Relaxed structures from a DFT study of Sc on Si's site at the C core of the basal 30° Shockley partial in SiC (P63mc)

They can include metastable forms and reference structures, such as a clean host or a free molecule. Learned potentials proposed many of the starting structures, and made any amorphous part.

The defect in the dipole's cell (C448ScSi447, charge +1), relaxed in r2SCAN:
896
Lattice="19.1785 -20.1684 -0.681 18.2296 20.1684 0.7312 0 0 12.3107" pbc="T T T"
C 20.718 -0.312 0.024
Si 17.157 0.31 0.044
Si 20.821 -2.201 0.142
C 15.406 -0.332 0.1
Si 11.938 0.232 0.081
C 17.264 -17.957 0.184
Si 20.827 -17.332 0.186
C 20.881 -15.442 0.243
C 20.899 -5.353 0.247
Si 19.107 -4.73 0.234
C 19.057 -2.834 0.167
C 24.441 -2.797 0.195
Si 15.496 -2.222 0.201
Si 26.22 -2.157 0.217
C 15.549 -15.434 0.281
Si 19.11 -14.808 0.255
C 19.138 -12.913 0.288
C 24.497 -12.926 0.311
Si 15.585 -12.286 0.323
Si 20.924 -12.29 0.289
C 15.591 -10.403 0.325
C 20.931 -10.398 0.302
Si 17.369 -9.772 0.302
Si 22.713 -9.764 0.323
C 17.362 -7.879 0.286
C 22.706 -7.861 0.319
Si 15.583 -7.261 0.301
Si 20.919 -7.245 0.286
C 15.564 -5.377 0.275
Si 13.784 -4.758 0.314
Si 24.474 -4.7 0.282
C 13.746 -2.867 0.279
Si 10.252 -2.299 0.337
C 13.804 -12.902 0.364
C 10.257 -10.39 0.428
C 26.286 -10.4 0.385
Si 12.037 -9.772 0.376
C 12.033 -7.891 0.357
Si 10.253 -7.283 0.417
Si 26.284 -7.218 0.393
C 10.25 -5.411 0.42
C 26.281 -5.302 0.36
Si 28.071 -9.771 0.45
C 28.066 -7.855 0.476
Si 8.48 -4.781 0.492
Si 29.894 -4.706 0.539
C 8.489 -2.9 0.528
C 31.671 -5.349 0.593
C 29.934 -2.8 0.595
Si 4.993 -2.223 0.642
Si 8.647 0.253 0.591
C 3.214 -2.846 0.658
Si 31.751 -2.196 0.681
C 5.066 -0.33 0.736
C 31.868 -0.298 0.825
Si 3.318 0.312 0.766
Si 35.417 0.321 0.829
Si 30.146 0.359 0.891
C 3.413 2.201 0.862
Si 7.06 2.788 0.924
C 8.801 2.083 1.043
C 30.205 2.245 1.02
Si 33.74 2.848 0.955
C 7.086 4.688 0.99
Si 5.303 5.337 0.958
Si 7.109 7.862 1.036
Si 28.493 2.971 1.146
Si 10.696 5.304 1.115
Si 32.019 5.379 1.067
C 10.701 7.227 1.136
C 28.487 4.819 1.166
Si 26.709 5.425 1.247
C 26.709 7.297 1.236
Si 12.475 7.858 1.214
Si 28.487 7.908 1.174
C 12.468 9.759 1.219
Si 24.926 10.401 1.229
C 24.928 12.281 1.222
Si 12.472 12.921 1.247
C 24.997 2.258 1.328
C 12.513 4.689 1.279
C 23.184 4.755 1.331
Si 16.084 5.352 1.343
C 16.056 7.247 1.292
C 21.386 7.266 1.316
Si 17.83 7.878 1.311
Si 23.154 7.899 1.289
C 17.819 9.766 1.296
C 23.15 9.777 1.268
Si 14.25 10.392 1.264
Si 19.597 10.4 1.295
C 14.254 12.293 1.281
C 19.603 12.292 1.299
Si 17.827 12.915 1.307
Si 23.157 12.908 1.268
C 17.85 14.805 1.335
C 23.171 14.789 1.296
Si 16.079 15.437 1.334
Si 21.407 15.43 1.332
C 19.718 2.215 1.441
Si 12.619 2.793 1.421
Si 17.932 2.838 1.444
Si 23.218 2.871 1.383
C 17.874 4.726 1.371
Si 21.404 5.376 1.352
C 16.127 17.334 1.393
Si 17.919 17.963 1.409
C 23.356 -0.297 1.543
Si 19.814 0.321 1.548
Si 25.072 0.37 1.463
C 14.42 2.191 1.477
C 17.995 19.858 1.486
C 18.068 -0.322 1.588
Si 14.481 0.298 1.625
C 19.922 -17.96 1.71
Si 18.162 -17.328 1.731
C 16.398 -2.847 1.74
C 21.735 -2.822 1.703
Si 18.154 -2.211 1.695
Si 23.504 -2.186 1.7
C 12.693 -0.371 1.719
C 18.21 -15.439 1.788
Si 16.445 -14.803 1.82
Si 21.789 -14.815 1.791
C 21.815 -12.916 1.825
Si 18.251 -12.289 1.832
Si 23.605 -12.296 1.847
C 18.259 -10.401 1.839
Si 20.038 -9.768 1.838
C 14.694 -7.88 1.849
C 20.031 -7.872 1.826
Si 18.248 -7.254 1.819
C 18.227 -5.365 1.785
C 23.583 -5.334 1.823
Si 16.443 -4.741 1.797
Si 21.782 -4.72 1.78
C 27.201 -2.73 1.826
Si 12.84 -2.246 1.819
C 16.468 -12.912 1.853
Si 12.924 -12.272 1.913
C 12.927 -10.397 1.906
C 23.608 -10.396 1.868
Si 14.702 -9.77 1.867
Si 25.393 -9.762 1.914
C 25.387 -7.848 1.921
Si 12.913 -7.265 1.885
Si 23.597 -7.233 1.863
C 12.895 -5.379 1.87
Si 11.114 -4.756 1.942
Si 27.188 -4.669 1.907
C 11.071 -2.828 1.948
Si 9.364 -9.772 1.975
C 9.362 -7.897 1.961
Si 7.589 -7.275 2.02
Si 28.965 -7.229 2.033
C 7.597 -5.4 2.04
C 28.974 -5.318 2.048
Si 5.835 -4.752 2.1
Si 7.659 -2.265 2.112
Si 29.037 -2.177 2.13
Si 32.58 -4.724 2.155
C 5.87 -2.861 2.155
C 32.626 -2.824 2.219
Si 2.343 -2.21 2.207
C 7.814 -0.382 2.191
Si 34.429 -2.202 2.258
C 2.411 -0.315 2.282
Si 0.66 0.319 2.306
Si 6.017 0.29 2.265
C 29.227 -0.287 2.408
C 34.511 -0.306 2.355
Si 32.759 0.332 2.389
C 6.108 2.176 2.429
Si 4.334 2.82 2.418
Si 27.61 0.55 2.493
C 32.841 2.22 2.488
C 4.388 4.713 2.48
Si 8.003 5.308 2.55
Si 9.78 2.726 2.586
Si 31.098 2.869 2.562
C 9.795 4.647 2.624
C 31.123 4.752 2.612
C 8.009 7.223 2.58
C 27.608 2.36 2.703
Si 29.371 5.421 2.695
C 29.375 7.295 2.704
Si 9.796 7.852 2.653
C 9.786 9.759 2.682
Si 11.569 10.392 2.747
Si 25.837 2.929 2.839
C 25.827 4.793 2.805
Si 13.404 5.336 2.815
C 13.382 7.236 2.77
C 24.044 7.283 2.826
Si 15.158 7.869 2.819
Si 25.817 7.907 2.781
C 15.146 9.762 2.81
C 20.487 9.771 2.832
C 25.816 9.778 2.76
Si 16.926 10.396 2.832
Si 22.262 10.403 2.811
C 11.569 12.302 2.772
C 16.931 12.292 2.842
C 22.267 12.29 2.81
Si 15.152 12.915 2.83
Si 20.494 12.915 2.838
C 11.627 2.133 2.914
C 22.362 2.23 2.943
C 15.205 4.719 2.888
C 20.532 4.737 2.904
Si 18.749 5.363 2.902
Si 24.052 5.402 2.853
C 18.724 7.256 2.858
Si 20.494 7.887 2.852
C 15.175 14.809 2.858
C 20.514 14.801 2.865
Si 18.746 15.435 2.883
C 18.79 17.329 2.938
C 26.049 -0.254 3.024
C 17.069 2.206 3.002
Si 15.281 2.831 2.991
Si 20.581 2.85 2.966
C 20.707 -0.312 3.105
Si 17.164 0.31 3.107
Si 22.448 0.337 3.062
C 19.054 -2.834 3.247
Si 20.817 -2.201 3.223
C 15.42 -0.338 3.152
C 17.261 -17.957 3.259
Si 20.826 -17.333 3.261
C 20.881 -15.442 3.32
Si 19.11 -14.808 3.332
C 20.897 -5.354 3.326
Si 19.106 -4.73 3.313
C 13.751 -2.873 3.342
C 24.448 -2.79 3.272
Si 15.499 -2.226 3.269
Si 26.233 -2.14 3.298
Si 11.803 0.254 3.306
C 15.549 -15.433 3.358
C 13.804 -12.902 3.441
C 19.138 -12.913 3.366
C 24.498 -12.924 3.388
Si 15.585 -12.286 3.399
Si 20.924 -12.29 3.366
C 15.591 -10.403 3.399
C 20.93 -10.398 3.379
Si 17.369 -9.772 3.379
Si 22.713 -9.765 3.401
C 12.033 -7.892 3.434
C 17.363 -7.879 3.362
C 22.705 -7.863 3.397
Si 15.584 -7.262 3.378
Si 20.918 -7.246 3.364
C 15.566 -5.377 3.35
C 26.281 -5.302 3.438
Si 13.786 -4.761 3.389
Si 24.477 -4.696 3.361
C 10.256 -10.389 3.505
C 26.287 -10.404 3.462
Si 12.037 -9.773 3.452
Si 28.07 -9.77 3.529
Si 10.253 -7.286 3.485
Si 26.284 -7.217 3.47
C 10.249 -5.416 3.49
C 28.066 -7.855 3.554
Si 8.476 -4.793 3.58
Si 29.891 -4.702 3.621
C 8.475 -2.921 3.639
Si 10.23 -2.316 3.595
C 31.669 -5.348 3.671
C 3.214 -2.846 3.729
C 29.927 -2.795 3.681
Si 4.994 -2.224 3.709
Si 31.743 -2.19 3.764
C 5.072 -0.33 3.778
Si 3.319 0.311 3.822
Si 8.594 0.264 3.823
C 31.841 -0.292 3.913
Si 35.416 0.322 3.905
C 3.413 2.2 3.935
Si 30.097 0.366 3.997
Si 7.032 2.802 4.001
Si 33.738 2.849 4.031
Si 5.297 5.341 4.035
C 8.815 2.139 4.071
C 30.199 2.246 4.101
C 7.08 4.694 4.067
Si 32.019 5.379 4.144
Si 7.111 7.858 4.113
C 10.22 -0.507 4.154
Si 28.476 2.937 4.237
C 28.483 4.803 4.244
Si 10.7 5.296 4.193
C 10.693 7.213 4.202
C 12.508 4.69 4.343
Si 26.71 5.421 4.326
C 26.709 7.296 4.313
Si 12.474 7.853 4.289
Si 28.486 7.91 4.252
C 12.465 9.755 4.297
C 23.15 9.777 4.345
Si 14.249 10.39 4.342
Si 24.926 10.402 4.305
C 24.929 12.281 4.297
Si 12.471 12.922 4.325
Si 23.157 12.908 4.343
C 24.998 2.262 4.402
Si 12.547 2.798 4.446
C 23.184 4.755 4.408
Si 16.083 5.354 4.422
Si 21.406 5.377 4.43
C 16.057 7.249 4.372
C 21.386 7.266 4.393
Si 17.831 7.879 4.39
Si 23.154 7.9 4.367
C 17.819 9.767 4.374
Si 19.597 10.4 4.373
C 14.252 12.293 4.359
C 19.602 12.292 4.377
Si 17.827 12.915 4.385
C 17.85 14.804 4.413
C 23.171 14.79 4.369
Si 16.079 15.437 4.412
Si 21.407 15.43 4.407
Si 25.098 0.373 4.529
C 14.371 2.192 4.518
C 19.718 2.215 4.524
Si 17.931 2.838 4.528
Si 23.222 2.87 4.46
C 17.873 4.727 4.452
C 16.127 17.333 4.469
Si 17.918 17.963 4.486
C 23.363 -0.291 4.603
Si 19.805 0.32 4.63
C 17.993 19.858 4.563
C 18.052 -0.322 4.672
Si 14.545 0.298 4.679
C 19.918 -17.961 4.784
Si 18.159 -17.328 4.807
C 16.389 -2.844 4.821
C 21.736 -2.821 4.779
Si 18.148 -2.211 4.775
Si 23.504 -2.179 4.773
C 12.854 -0.367 4.763
C 18.209 -15.439 4.865
Si 16.444 -14.803 4.897
Si 21.784 -14.811 4.869
C 16.467 -12.911 4.93
C 21.814 -12.914 4.903
Si 18.25 -12.289 4.91
Si 23.605 -12.296 4.925
C 18.258 -10.401 4.917
C 23.608 -10.397 4.946
Si 14.707 -9.776 4.945
Si 20.037 -9.768 4.916
C 14.706 -7.894 4.926
C 20.029 -7.872 4.904
Si 18.246 -7.254 4.897
Si 23.597 -7.234 4.939
C 12.929 -5.42 4.947
C 18.224 -5.365 4.863
C 23.583 -5.336 4.898
Si 16.438 -4.739 4.876
Si 21.784 -4.72 4.857
C 27.195 -2.734 4.904
Si 12.877 -2.262 4.887
Si 12.924 -12.272 4.99
C 12.928 -10.396 4.984
Si 25.393 -9.763 4.991
C 9.365 -7.891 5.04
C 25.387 -7.849 4.999
Si 12.93 -7.286 4.962
Si 11.155 -4.838 5.017
Si 27.187 -4.665 4.986
C 11.17 -3.009 5.018
Si 9.366 -9.769 5.054
Si 7.587 -7.279 5.099
Si 28.965 -7.228 5.111
C 7.588 -5.409 5.12
C 28.973 -5.32 5.126
Si 5.825 -4.759 5.177
Si 32.581 -4.725 5.232
C 5.839 -2.874 5.232
Si 7.598 -2.256 5.186
Si 29.019 -2.152 5.217
C 32.63 -2.826 5.293
Si 2.347 -2.211 5.283
Si 34.43 -2.202 5.334
C 7.607 -0.363 5.273
Si 5.92 0.3 5.35
C 2.425 -0.316 5.355
C 34.516 -0.306 5.427
Si 0.665 0.317 5.381
C 29.153 -0.26 5.498
Si 32.767 0.333 5.459
C 6.087 2.185 5.5
Si 4.319 2.831 5.492
C 32.842 2.221 5.564
Si 31.097 2.869 5.637
C 4.381 4.719 5.557
Si 7.999 5.308 5.629
Si 9.798 2.742 5.66
C 9.797 4.652 5.7
C 31.124 4.753 5.688
C 8.007 7.221 5.66
Si 9.793 7.847 5.729
C 27.59 2.373 5.78
Si 29.372 5.424 5.765
C 13.377 7.23 5.846
C 29.376 7.297 5.778
C 9.786 9.755 5.758
C 25.816 9.78 5.837
Si 11.568 10.391 5.825
C 11.568 12.301 5.849
C 10.241 -0.517 5.894
Si 25.836 2.934 5.91
C 25.822 4.799 5.884
Si 13.396 5.327 5.892
Si 24.051 5.405 5.931
C 18.726 7.257 5.936
C 24.043 7.286 5.904
Si 15.156 7.867 5.896
Si 20.496 7.887 5.93
Si 25.817 7.908 5.858
C 15.144 9.76 5.888
C 20.487 9.771 5.91
Si 16.926 10.395 5.909
Si 22.262 10.404 5.889
C 16.931 12.291 5.919
C 22.268 12.291 5.887
Si 15.152 12.914 5.907
Si 20.494 12.915 5.915
C 15.176 14.808 5.935
C 20.515 14.801 5.943
C 11.637 2.155 5.977
C 22.368 2.23 6.021
Si 20.587 2.85 6.044
C 15.195 4.715 5.964
C 20.535 4.737 5.982
Si 18.752 5.365 5.979
Si 18.747 15.435 5.96
C 18.791 17.33 6.015
C 25.95 -0.286 6.065
Si 22.459 0.336 6.131
Si 27.588 0.556 6.14
C 17.043 2.206 6.075
Si 15.24 2.826 6.051
C 20.715 -0.313 6.18
Si 11.866 0.265 6.209
Si 17.153 0.311 6.201
C 17.262 -17.957 6.337
Si 20.817 -17.332 6.335
C 19.057 -2.835 6.323
C 24.433 -2.801 6.349
Si 20.82 -2.202 6.298
C 15.403 -0.33 6.258
C 15.548 -15.434 6.436
C 20.878 -15.441 6.397
Si 19.108 -14.807 6.409
C 19.137 -12.912 6.443
Si 20.923 -12.289 6.443
C 17.362 -7.879 6.442
Si 20.918 -7.246 6.442
C 15.563 -5.376 6.431
C 20.898 -5.354 6.403
Si 19.107 -4.731 6.39
Si 24.472 -4.7 6.438
C 13.745 -2.862 6.437
Si 15.495 -2.22 6.357
Si 26.207 -2.144 6.363
C 13.803 -12.902 6.519
C 24.498 -12.927 6.466
Si 15.584 -12.286 6.479
C 15.591 -10.403 6.48
C 20.93 -10.397 6.457
C 26.286 -10.403 6.538
Si 12.037 -9.773 6.532
Si 17.369 -9.772 6.458
Si 22.713 -9.764 6.478
C 12.033 -7.893 6.513
C 22.705 -7.861 6.474
Si 15.583 -7.261 6.456
Si 26.284 -7.216 6.548
C 26.28 -5.3 6.516
Si 13.783 -4.756 6.47
Si 10.247 -2.321 6.488
C 10.257 -10.39 6.583
Si 28.069 -9.769 6.605
C 28.065 -7.854 6.631
Si 10.253 -7.286 6.573
C 10.25 -5.415 6.575
Si 8.478 -4.79 6.644
C 31.671 -5.349 6.748
Si 29.894 -4.702 6.695
C 8.485 -2.916 6.677
Si 8.653 0.236 6.721
C 3.211 -2.848 6.811
C 29.936 -2.8 6.751
Si 4.988 -2.227 6.793
Si 31.752 -2.193 6.837
C 5.055 -0.334 6.881
Si 3.309 0.311 6.915
C 31.875 -0.296 6.98
Si 35.415 0.322 6.982
C 3.398 2.201 7.004
Si 30.144 0.348 7.054
C 8.823 2.105 7.091
Si 7.022 2.787 7.068
Si 33.737 2.848 7.109
C 7.082 4.683 7.143
Si 5.295 5.337 7.113
C 30.2 2.244 7.175
Si 32.017 5.379 7.222
Si 7.111 7.858 7.194
Si 28.483 2.976 7.298
C 28.49 4.828 7.32
Si 10.694 5.298 7.279
C 10.69 7.212 7.279
Si 28.487 7.908 7.329
C 12.498 4.686 7.429
Si 26.71 5.425 7.401
C 16.057 7.248 7.447
C 26.708 7.299 7.391
Si 12.473 7.853 7.366
Si 23.154 7.899 7.445
C 12.465 9.754 7.374
C 23.15 9.777 7.423
Si 14.248 10.39 7.42
Si 19.597 10.4 7.45
Si 24.926 10.401 7.384
C 14.252 12.292 7.437
C 24.928 12.28 7.377
Si 12.472 12.922 7.402
Si 23.156 12.907 7.423
C 23.17 14.788 7.45
C 25.004 2.253 7.482
Si 12.518 2.794 7.534
Si 23.227 2.868 7.539
C 17.873 4.727 7.525
C 23.186 4.754 7.486
Si 16.084 5.353 7.494
Si 21.407 5.376 7.508
C 21.387 7.266 7.472
Si 17.831 7.878 7.467
C 17.819 9.767 7.451
C 19.603 12.293 7.454
Si 17.827 12.915 7.462
C 17.85 14.805 7.49
Si 16.079 15.438 7.489
Si 21.405 15.429 7.486
C 16.126 17.334 7.547
Si 25.075 0.355 7.61
C 14.339 2.191 7.6
C 19.718 2.215 7.596
Si 17.93 2.839 7.594
Si 17.918 17.963 7.564
C 17.993 19.858 7.639
C 18.07 -0.323 7.743
C 23.35 -0.298 7.698
Si 19.816 0.32 7.704
Si 18.155 -2.212 7.85
Si 14.455 0.298 7.768
C 19.92 -17.959 7.865
Si 18.16 -17.328 7.886
C 18.209 -15.439 7.943
Si 21.784 -14.813 7.946
C 18.227 -5.365 7.94
Si 21.783 -4.721 7.936
C 16.399 -2.848 7.894
C 21.734 -2.824 7.859
Si 23.502 -2.185 7.854
C 12.663 -0.348 7.857
Si 16.444 -14.803 7.975
C 16.468 -12.912 8.008
C 21.813 -12.914 7.98
Si 18.25 -12.289 7.988
Si 23.603 -12.294 8.003
C 18.258 -10.401 7.995
C 23.608 -10.396 8.023
Si 14.702 -9.77 8.022
Si 20.038 -9.768 7.993
C 14.694 -7.88 8.004
C 20.031 -7.872 7.982
Si 12.913 -7.266 8.039
Si 18.248 -7.254 7.974
Si 23.597 -7.233 8.018
C 12.893 -5.38 8.024
C 23.582 -5.335 7.979
Si 16.443 -4.741 7.952
C 27.206 -2.721 7.977
Si 12.828 -2.234 7.966
Si 12.924 -12.272 8.069
C 12.927 -10.397 8.062
Si 9.364 -9.773 8.131
Si 25.392 -9.761 8.068
C 9.362 -7.898 8.117
C 25.387 -7.847 8.075
Si 11.112 -4.757 8.098
Si 27.191 -4.66 8.061
C 11.066 -2.829 8.105
Si 7.588 -7.276 8.176
Si 28.965 -7.228 8.188
C 7.595 -5.402 8.196
C 28.975 -5.318 8.203
Si 7.649 -2.28 8.25
Si 5.832 -4.756 8.255
Si 32.581 -4.724 8.31
C 5.863 -2.867 8.307
Si 29.05 -2.164 8.291
C 7.792 -0.404 8.304
C 32.629 -2.825 8.374
Si 2.342 -2.21 8.362
Si 34.43 -2.202 8.413
C 2.41 -0.315 8.436
Si 5.997 0.282 8.405
C 34.517 -0.306 8.511
Si 0.659 0.319 8.461
Si 32.765 0.331 8.544
Si 27.639 0.552 8.512
C 6.058 2.171 8.547
C 29.274 -0.293 8.597
C 32.843 2.22 8.643
Si 4.303 2.821 8.557
C 4.381 4.714 8.634
Si 9.736 2.729 8.711
Si 31.097 2.867 8.713
Si 7.991 5.308 8.712
C 8.007 7.223 8.738
C 9.784 4.643 8.779
C 31.124 4.752 8.767
Si 29.372 5.423 8.849
Si 9.793 7.854 8.806
C 9.785 9.76 8.833
C 27.623 2.369 8.865
C 13.381 7.233 8.921
C 29.375 7.296 8.861
Si 25.817 7.907 8.936
C 25.816 9.778 8.916
Si 11.569 10.392 8.903
C 11.569 12.302 8.927
Si 25.855 2.924 8.987
C 15.2 4.715 9.034
C 25.83 4.793 8.96
Si 13.401 5.333 8.967
Si 24.055 5.401 9.008
C 18.724 7.256 9.013
C 24.045 7.283 8.981
Si 15.158 7.867 8.973
Si 20.495 7.886 9.008
C 15.145 9.76 8.966
C 20.487 9.771 8.988
Si 16.926 10.395 8.987
Si 22.262 10.403 8.967
C 16.931 12.292 8.997
C 22.267 12.29 8.965
Si 15.152 12.915 8.985
Si 20.494 12.914 8.993
C 15.176 14.808 9.013
C 20.513 14.8 9.021
Si 18.746 15.435 9.038
C 11.584 2.137 9.107
C 17.056 2.204 9.141
C 22.366 2.23 9.098
Si 15.263 2.828 9.109
Si 20.584 2.849 9.12
C 20.533 4.736 9.059
Si 18.75 5.363 9.056
C 18.789 17.329 9.093
C 26.065 -0.247 9.17
Si 22.456 0.337 9.217
C 15.414 -0.338 9.295
C 20.713 -0.312 9.264
Si 17.16 0.309 9.255
C 17.264 -17.957 9.416
Si 20.825 -17.333 9.417
C 19.056 -2.834 9.403
C 24.451 -2.788 9.425
Si 15.497 -2.227 9.419
Si 20.819 -2.201 9.378
Si 26.237 -2.125 9.443
C 15.549 -15.434 9.514
C 20.88 -15.442 9.475
Si 19.109 -14.808 9.487
C 19.137 -12.913 9.521
C 24.493 -12.921 9.542
Si 20.923 -12.29 9.522
C 20.93 -10.398 9.535
Si 17.369 -9.772 9.535
C 17.362 -7.879 9.518
Si 15.583 -7.262 9.533
Si 20.918 -7.246 9.52
C 15.565 -5.377 9.505
C 20.898 -5.354 9.482
Si 13.784 -4.762 9.54
Si 19.106 -4.73 9.469
Si 24.479 -4.694 9.514
C 13.747 -2.873 9.487
Si 11.791 0.247 9.461
C 13.804 -12.902 9.596
Si 15.585 -12.286 9.555
C 15.591 -10.403 9.555
C 26.285 -10.4 9.614
Si 12.036 -9.772 9.608
Si 22.713 -9.765 9.556
C 12.033 -7.891 9.59
C 22.705 -7.862 9.552
Si 10.252 -7.285 9.641
Si 26.285 -7.216 9.624
C 10.247 -5.413 9.647
C 26.283 -5.3 9.592
C 10.256 -10.389 9.662
Si 28.07 -9.771 9.684
C 28.066 -7.855 9.708
Si 8.474 -4.79 9.735
Si 10.224 -2.31 9.749
C 31.671 -5.35 9.826
Si 29.894 -4.706 9.776
C 8.469 -2.915 9.79
C 29.935 -2.805 9.839
C 3.214 -2.846 9.884
Si 4.993 -2.225 9.865
Si 31.75 -2.191 9.92
C 5.072 -0.331 9.932
Si 8.541 0.217 9.935
Si 3.319 0.312 9.978
C 8.611 2.055 9.978
C 31.864 -0.295 10.076
Si 35.419 0.321 10.062
Si 30.122 0.357 10.134
C 3.411 2.201 10.089
Si 6.954 2.803 10.122
Si 33.74 2.848 10.186
C 7.069 4.694 10.222
Si 5.292 5.346 10.192
C 10.205 -0.485 10.311
C 30.21 2.241 10.259
Si 32.019 5.379 10.299
C 10.7 7.232 10.343
Si 7.107 7.863 10.273
Si 28.489 2.937 10.376
C 28.486 4.803 10.404
Si 10.695 5.317 10.367
Si 12.477 7.859 10.441
Si 28.487 7.91 10.408
C 12.515 4.691 10.501
Si 26.713 5.419 10.478
C 16.055 7.245 10.525
C 21.387 7.266 10.549
C 26.71 7.295 10.469
Si 17.83 7.877 10.545
Si 23.154 7.899 10.522
C 12.468 9.759 10.452
C 17.819 9.766 10.529
C 23.151 9.777 10.501
Si 14.25 10.392 10.498
Si 19.597 10.399 10.528
Si 24.926 10.402 10.461
C 14.254 12.293 10.515
C 19.603 12.292 10.532
C 24.929 12.282 10.454
Si 12.472 12.92 10.48
Si 17.827 12.915 10.54
Si 23.157 12.908 10.499
C 23.171 14.789 10.525
C 25.006 2.265 10.557
Si 12.61 2.806 10.599
Si 23.226 2.871 10.613
C 17.871 4.725 10.603
C 23.186 4.755 10.563
Si 16.082 5.349 10.574
Si 21.406 5.376 10.584
C 17.85 14.805 10.569
Si 16.08 15.437 10.567
Si 21.406 15.43 10.562
C 16.128 17.333 10.625
Si 17.919 17.963 10.643
Si 25.121 0.382 10.668
C 14.409 2.183 10.658
C 19.715 2.214 10.674
Si 17.927 2.836 10.673
C 17.996 19.858 10.721
C 18.051 -0.321 10.822
C 23.384 -0.29 10.768
Si 14.551 0.287 10.828
Si 19.805 0.32 10.783
C 19.924 -17.961 10.944
C 21.741 -2.819 10.934
Si 18.148 -2.211 10.928
Si 23.511 -2.18 10.927
C 12.861 -0.389 10.898
Si 18.163 -17.329 10.964
C 18.211 -15.44 11.021
Si 21.785 -14.811 11.025
C 18.224 -5.364 11.018
Si 16.438 -4.739 11.03
Si 21.785 -4.718 11.012
C 16.387 -2.844 10.973
Si 12.879 -2.275 11.035
Si 16.445 -14.803 11.053
C 16.468 -12.911 11.086
C 21.813 -12.913 11.059
Si 12.924 -12.272 11.146
Si 18.25 -12.289 11.066
Si 23.603 -12.295 11.082
C 12.927 -10.396 11.14
C 18.258 -10.401 11.073
C 23.608 -10.396 11.102
Si 14.707 -9.775 11.1
Si 20.038 -9.768 11.071
Si 25.393 -9.762 11.146
C 14.704 -7.892 11.081
C 20.029 -7.871 11.06
Si 12.929 -7.284 11.117
Si 18.246 -7.253 11.052
Si 23.598 -7.233 11.094
C 12.926 -5.416 11.101
C 23.584 -5.334 11.053
Si 27.188 -4.667 11.139
C 27.198 -2.732 11.059
Si 9.365 -9.768 11.209
C 9.365 -7.889 11.196
C 25.388 -7.847 11.153
Si 11.151 -4.832 11.173
C 11.164 -2.998 11.174
Si 7.587 -7.276 11.255
Si 28.965 -7.23 11.266
C 7.589 -5.403 11.277
C 28.973 -5.322 11.281
Si 5.825 -4.758 11.334
Si 7.595 -2.255 11.347
Si 32.582 -4.726 11.387
C 5.838 -2.873 11.39
Si 2.35 -2.21 11.44
Si 29.024 -2.166 11.364
C 7.608 -0.368 11.439
C 32.632 -2.828 11.451
Si 34.432 -2.203 11.491
C 2.43 -0.315 11.515
Si 0.669 0.317 11.539
Si 5.921 0.301 11.509
C 29.168 -0.268 11.641
C 34.522 -0.307 11.588
Si 32.775 0.332 11.616
Sc 9.931 2.59 11.638
C 6.083 2.185 11.661
C 32.847 2.221 11.722
Si 4.321 2.831 11.654
C 4.381 4.72 11.714
Si 31.104 2.87 11.788
C 31.126 4.753 11.845
Si 8.015 5.314 11.791
C 7.996 7.235 11.813
C 27.597 2.361 11.941
C 9.8 4.768 11.869
Si 29.374 5.423 11.92
C 29.376 7.296 11.936
Si 9.793 7.84 11.887
C 9.787 9.755 11.913
C 10.259 -0.472 12.046
C 25.826 4.796 12.04
C 13.377 7.232 12.001
Si 25.818 7.908 12.013
C 15.146 9.76 12.043
C 25.817 9.78 11.993
Si 11.569 10.391 11.981
Si 22.262 10.403 12.044
C 11.569 12.301 12.005
C 22.267 12.291 12.043
Si 25.833 2.934 12.068
C 15.2 4.711 12.118
C 20.533 4.736 12.136
Si 13.402 5.329 12.056
Si 18.75 5.362 12.134
Si 24.051 5.404 12.085
C 18.724 7.255 12.09
C 24.044 7.284 12.059
Si 15.155 7.867 12.051
Si 20.495 7.886 12.085
C 20.487 9.771 12.065
Si 16.926 10.394 12.065
C 16.932 12.291 12.075
Si 15.153 12.915 12.063
Si 20.494 12.915 12.071
C 15.177 14.808 12.091
C 20.515 14.802 12.099
Si 18.748 15.436 12.116
Si 27.616 0.551 12.157
C 11.964 2.08 12.196
C 17.058 2.204 12.227
C 22.367 2.23 12.174
Si 15.264 2.823 12.213
Si 20.583 2.849 12.197
C 18.793 17.331 12.171
C 25.993 -0.277 12.258
Si 22.463 0.338 12.286
